Computed values

crystal; symmetry; system; functional; remark; result
amorphous GeSe; -; reaction Ge-Se + H2 → Ge-H + H-Se of one molecule with one Ge-Se bond, at one 2.52 Å bond picked as typical, with the attacked Ge bonded to 3 Se, and the leaving Se to 2 Ge at an angle of 109° to the bond; rev-vdW-DF2 on r²SCAN+rVV10 geometries; "barely checked against measurements; a learned potential made the glass; probably about 0.2 eV too low, to judge by coupled cluster on molecules; the attacked bond doesn't fully break; includes a lasting rearrangement of the glass"; transition-state energy (relative to the free gas and the empty glass) 1.70 eV
HfSi(210) surface reaction CH₃CH* → CH₂CH* + H* (Si-terminated slab, cell edges b < c < a); -; -; harmonic transition-state theory on r²SCAN+rVV10//rev-vdW-DF2; the same calculation in rev-vdW-DF2 missed its lab check on barriers; "log10 of the forward rate constant in s⁻¹ (200 °C) 5.2; log10 of the forward rate constant in s⁻¹ (300 °C) 6.5; log10 of the forward rate constant in s⁻¹ (400 °C) 7.5; log10 of the backward rate constant in s⁻¹ (300 °C, per site at unit coverages) 9.2"
homogeneous gas reaction in which Co(CH₂CHCH₂)(CO)₃ and TiCl₄ swap ligands to yield CoCl(CO)₃ and Ti(CH₂CHCH₂)Cl₃; -; -; ωB97M-V//ωB97X-D3(BJ); not checked against measurements; "reaction enthalpy at 298 K 37.0 kJ/mol; Gibbs energy of reaction at 100 °C and 1 bar 14.2 kJ/mol; Gibbs energy of reaction at 200 °C and 1 bar 8.6 kJ/mol; Gibbs energy of reaction at 300 °C and 1 bar 3.0 kJ/mol; Gibbs energy of reaction at 400 °C and 1 bar -2.5 kJ/mol"
gas-phase dissociation YCl2(OSiMe3) → YCl(OSiMe3) + Cl; -; -; r²SCAN-D4//ωB97X-D3(BJ); not checked against measurements; bond dissociation energy at 0 K 5.29 eV
CH₂CH(ads) → CH₂(ads) + CH(ads) on NiAl(100) with Al termination; -; -; rev-vdW-DF2; not checked against measurements; reaction energy (each species adsorbed separately) -0.48 eV
non-crystalline Si₄O₅N₂; -; one NH3 molecule, at one cell's bottleneck, in a ring of 7 Si, 3 N and 4 O atoms, centred 1.95 Å from the nearest atom of the undisturbed glass, closest contact H to O 2.32 Å; r²SCAN+rVV10; a learned potential made the glass; "length of the hop over the barrier 2.2 Å; largest net move of an atom of the glass in the hop over the barrier 0.7 Å; barrier of that single hop from its shallower side (at coarser settings) 0.35 eV; barrier of that single hop from its deeper side (at coarser settings) 0.37 eV"
the aqueous oxidation of the In-As bond of In(OH)2(H2O)-AsH2 (a cluster model of InAs) by H2O2; -; no further explicit waters, etchant at 1 mol/L, multistep oxidation; B3LYP-D4/C-PCM; "this method missed its lab check; B3LYP-D4 and ωB97M-V disagree, so the saddle may be misplaced; the metal has fewer neighbors than in many solids, so may react far more easily than its film; the metal may hold too few waters; ωB97M-V's barriers on metals are below measured ones"; Gibbs energy rise at 25 °C (between the two points that set ωB97M-V's barrier) 83.5 kJ/mol
Ge; #227; cleavage fracture on a (111) plane decorated with P_Ge substitutional defects, 1.79 P atoms/nm² (1 per 4 primitive surface cells), charge-neutral supercell, cleaved between atomic layers 2.46 Å apart; r²SCAN+rVV10 on r²SCAN geometries; not checked against measurements; "change in the rigid work of separation per P atom (from the pure crystal's) -1.28 eV; peak traction (in rigid separation, estimated at r2SCAN's peak opening) 15.1 GPa; relative change in the peak traction (from the pure crystal's, estimated at r2SCAN's peak opening) -13.6 %"
the reaction Co(acac)3* → Co(acac)2* + acac* on Si-terminated CoSi2(111) precovered with 6.1 H per nm²; -; 1.49 nm² cell, acac: acetylacetonate; optB88-vdW//rev-vdW-DF2; "the same calculation in rev-vdW-DF2 missed its lab check on clean surfaces' barriers; DFT didn't follow the whole path; the clean surface's value is doubtful"; energy of the transition state less that on the clean surface, both relative to the gas 0.38 eV
single zinc atom on the (111) face of palladium; -; -; PBEsol; the same calculation in r2SCAN+rVV10 missed its lab check on metal adatoms; adsorption energy from the free atom (negative if bound) -2.216 eV
CH₃NC* → CH₂NC* + H* on the Ni-terminated δ-Ni₂Si(100) surface (b < a < c setting) with 15.3 Si/nm² preadsorbed; -; surface cell area 1.05 nm²; r²SCAN+rVV10//rev-vdW-DF2; not checked against measurements; reaction energy (each species adsorbed separately) 0.10 eV
gaseous MoH2F3; -; name: trifluorodihydridomolybdenum; binary-encounter-Bethe (BEB) theory on G0W0 levels//ωB97X-D3(BJ); not checked against measurements; "total electron-impact ionization cross section at 70 eV 8.65 Å²; total electron-impact ionization cross section at 100 eV 9.04 Å²; total electron-impact ionization cross section at 200 eV 8.02 Å²; total electron-impact ionization cross section at 500 eV 5.17 Å²; total electron-impact ionization cross section at 1000 eV 3.26 Å²"
reaction CH3* → CH2* + H* on Si-terminated NiSi2(111) precovered with 5.2 CH3 per nm²; -; surface cell area 1.15 nm²; r²SCAN+rVV10//rev-vdW-DF2; the same calculation in rev-vdW-DF2 missed its lab check on clean surfaces' barriers; "activation barrier from the adsorbed reactant 1.64 eV; reverse activation barrier from the separately adsorbed products 0.84 eV; energy of the transition state less that on the clean surface, both relative to the gas -0.07 eV"
gaseous SiClI3; -; name: chlorotriiodosilane; binary-encounter-Bethe (BEB) theory on G0W0 levels//ωB97X-D3(BJ); not checked against measurements; "total electron-impact ionization cross section at 70 eV 22.2 Å²; total electron-impact ionization cross section at 100 eV 20.3 Å²; total electron-impact ionization cross section at 200 eV 14.8 Å²; total electron-impact ionization cross section at 500 eV 8.09 Å²; total electron-impact ionization cross section at 1000 eV 4.76 Å²"
Co(CO) on Al/Co-terminated CoAl(110) in the presence of preadsorbed CO (6.6 × 10¹⁴ cm⁻²); -; surface cell area 0.91 nm²; optB88-vdW//rev-vdW-DF2; the same calculation in rev-vdW-DF2 missed its lab check on clean surfaces; "formation energy (against Co(s), CH4(g), H2O(g) and H2(g)) 2.34 eV; change in adsorption energy from the clean surface (positive if weaker) 0.50 eV"
the aqueous cleavage of the Si-O bond of SiF-O at a corner of the cube Si8O12, whose other corners bear H (a cluster model of SiO2) by HF with H3O⁺; -; 3 further explicit waters, etchant at 1 mol/L, its parts already together, associative path; ωB97M-V/SMD//B3LYP-D4; this method missed its lab check; "Gibbs energy barrier at 25 °C (largest rise from the reactants or any minimum reached first) 75.7 kJ/mol; log10 of the Eyring rate per bond in s⁻¹ (25 °C, 1 mol/L of preassociated etchant) -0.5"
aqueous cleavage of the Si-H bond of Si-H at a corner of a ten-atom cage cut from silicon and capped with H, as on a (111) face (a cluster model of silicon) by HF with H3O⁺; -; microsolvated by 3 additional H2O, c(preassociated etchant) = 1 mol/L, direct path without an adduct; r²SCAN-D4/SMD//B3LYP-D4; this method missed its lab check; "Gibbs energy of the reactant complex relative to the separated reactants (25 °C) 33.4 kJ/mol; Gibbs energy of the transition state relative to the separated reactants (Si-F forms, Si-H breaks and H transfer, 25 °C) 129.7 kJ/mol; Gibbs energy of the product complex relative to the separated reactants (25 °C) -25.0 kJ/mol"
single nickel atom on the (100) face of iridium; -; -; transition-state theory on r²SCAN+rVV10; "this method missed its lab check on barriers; functionals disagree on its spin; the prefactor is assumed, and may be tenfold off"; "rate per path of exchange with a surface atom (25 °C) 5.8e-11 s⁻¹; rate per path of exchange with a surface atom (100 °C) 2.2e-06 s⁻¹; rate per path of exchange with a surface atom (250 °C) 0.37 s⁻¹; rate per path of exchange with a surface atom (400 °C) 300 s⁻¹"
gaseous Hf(CF3)Cl3; -; name: trichloro(trifluoromethyl)hafnium; G0W0@ωB97X-D3(BJ)//ωB97X-D3(BJ); not checked against measurements; "binding energy of occupied level 1 (counted from the highest, with levels of like energy grouped) 11.6 eV; binding energy of occupied level 2 (counted from the highest, with levels of like energy grouped) 12.5 eV; binding energy of occupied level 3 (counted from the highest, with levels of like energy grouped) 12.8 eV; binding energy of occupied level 4 (counted from the highest, with levels of like energy grouped) 13.3 eV; binding energy of occupied level 5 (counted from the highest, with levels of like energy grouped) 13.9 eV; binding energy of occupied level 6 (counted from the highest, with levels of like energy grouped) 14.5 eV"
aminated m-HfO₂(001) with 3.8 bridging NH₂/nm² and 3.8 bridging OH/nm²; -; F atom (bonded to 2 Hf of the surface) of reacted HF (split into F (on Hf) and H (on N)), adsorbed at an areal density of 0.95/nm²; r²SCAN ΔSCF on r²SCAN+rVV10 geometries; "its lab check passed, but had no case like this; the surface is metastable, as it has a lower form; other products may be lower"; core-level F 1s binding energy (from the vacuum level of the adsorbate-free surface, calibrated to one measured line) 689.32 eV
amorphous Ga-Zn oxide (Ga:Zn = 1:1); -; "O atom (bonded to 2 Ga and 1 Zn; 3.17 Å from the defect) at an O vacancy holding one H (charge -1; as H on metal; the missing O was bonded to 2 Ga and 1 Zn; nearest metals Ga at 1.2 Å, Ga at 1.7 Å, Zn at 2.7 Å, Ga at 3.5 Å and Zn at 3.6 Å)"; LAK on r²SCAN geometries; "such values missed their lab check; a learned potential made the glass; metals trap two of the electrons"; quadrupole coupling C_Q of ¹⁷O 4.75 MHz
alpha-quartz SiO₂; #154; As_Si-Al_Si pair, net spin moment: 1 μB for charge +1, 0 μB for charge 0; DD-r²SCAN; "the carrier changes its orbital on the way; such barriers missed their lab check, and real ones can be far lower"; Marcus capture barrier (hole capture at charge 0) 0.04 eV
InP; -; Hᵢ-Si_In pair, charge +1, spin 1/2, about C3v symmetry, nucleus: P with 1 H at 1.58 Å and 3 In at 2.55 Å, with the most spin; PBEsol on HSE06 geometries; this charge is never the stable one; net spin on the atom (in its Voronoi cell) 0.261 electrons
AlN; -; Zn_Al-O_N pair, charge +1, spin 1/2, about Cs symmetry, nucleus: N with 3 Al at 1.86 to 1.90 Å and 1 Zn at 1.92 Å, 3.26 Å from the atom with the most spin, mean of 2 alike; DD-PBE0 on HSE06 geometries; -; "isotropic ¹⁴N hyperfine coupling a 3.05 MHz; axial ¹⁴N hyperfine coupling b (A∥ = a + 2b) 5.32 MHz; quadrupole coupling eQVzz/h of ¹⁴N 1.49 MHz; net spin on the atom (in its Voronoi cell) 0.100 electrons"
carbon interfacial diffusion at the coincidence-lattice interface of Cu(111) against Al-terminated Al₂O₃(0001) in its α phase; -; coincidence-site match of 13:4 surface cells, θ = 13.9°, Al₂O₃ strain -4.2%, -4.2%; r2SCAN; "this method missed its lab check; an idealized interface; the cell's two interfaces act on each other across the thin layer"; "energy of the substitutional C above the most stable state of C there 0.34 eV; energy of the interstitial C above the most stable state of C there 0.00 eV"
non-crystalline Na₂Si₂O₅; -; one H2O molecule, at one cell's bottleneck, in a ring of 4 Na, 2 Si and 6 O atoms, centred 0.4 Å from the nearest atom of the undisturbed glass, closest contact H to O 1.60 Å, at the transition state; r²SCAN+rVV10; "a learned potential made the glass; bonds of the glass change; for the intact gas, which may also react with the glass; a lower path may be missing"; "harmonic wavenumber of the guest with the glass held still (highest mode) 3300 cm-1; harmonic wavenumber of the guest with the glass held still (2nd highest mode) 3290 cm-1; harmonic wavenumber of the guest with the glass held still (3rd highest mode) 1690 cm-1; harmonic wavenumber of the guest with the glass held still (4th highest mode) 860 cm-1; harmonic wavenumber of the guest with the glass held still (5th highest mode) 760 cm-1; harmonic wavenumber of the guest with the glass held still (6th highest mode) 720 cm-1"
HfSiO4; I41/amd; N on O's site next to Ti on Hf's site, charge 0, spin 1/2, about Cs symmetry, nucleus: O with 1 Si at 1.62 Å, 1 Hf at 2.09 Å and 1 Ti at 2.26 Å, 2.75 Å from the atom with the most spin, mean of 2 alike; r²SCAN on HSE06 geometries; in a test radical the isotropic part was over 25% off the all-electron value; "isotropic ¹⁷O hyperfine coupling a -4.51 MHz; axial ¹⁷O hyperfine coupling b (A∥ = a + 2b) -2.73 MHz"
reaction N2H4* → 2 NH2* on Rh(211) precovered with 1.7 (MeCp) per nm²; -; surface cell area 1.78 nm²; harmonic transition-state theory on RPBE//rev-vdW-DF2; "the layer has a lower arrangement that the search missed; any barrier to entering the layer is left out"; log10 of the reaction probability per collision from the gas (300 °C, if the layer doesn't block it) -2.5
ZnO; -; V_Zn-Ga_Zn pair, net spin moment: 1 μB for charge 0, 0 μB for charge -1; r²SCAN + one-dimensional multiphonon theory with HSE06 coupling; "from an extrapolated curve; near or past the s-wave limit, so it only shows fast capture; depends on where the coupling is taken; such values missed their lab check badly, and real capture can be far faster"; direct multiphonon capture cross-section at 300 K (hole capture at charge -1) 2.1e-13 cm²
reaction Ti(CH3)(NH2)Cp2* → Ti(CH3)Cp2* + NH2* on N/Ti-terminated TiN(100); -; -; optB88-vdW//rev-vdW-DF2; this method puts whole depositions too far uphill; reaction energy (each species adsorbed separately) 0.00 eV
the reaction ZrCp2Cl2* + AlCl3* → ZrCp2Cl* + AlCl4* on Al-terminated D023-ZrAl3(110); -; -; rev-vdW-DF2; this method puts whole depositions too far uphill; reaction energy (each species adsorbed separately) -0.11 eV
TiAl₃; #139; Sc_Ti, chemical-potential range limited by precipitation of the pure elements or by vacancies forming spontaneously, without other compounds as competing phases; r2SCAN; not checked against measurements; "solution energy (Ti-rich, Sc from bulk Sc) 0.37 eV; solution energy (Al-rich, Sc from bulk Sc) -1.37 eV"